[HSE06] O vacancy in the interfacial region of orthorhombic Hf0.5Zr0.5O2(100) on amorphous SiO2, 5.9 Å into the orthorhombic Hf0.5Zr0.5O2 from interface 1, at a site bonded to 1 Hf + 2 Zr (remark: one site in one model; shallow levels aren't counted): favored charge state at EF = EV of orthorhombic Hf0.5Zr0.5O2 = 2 e, equilibrium defect charge state for EF at the orthorhombic Hf0.5Zr0.5O2 CBM = -2 e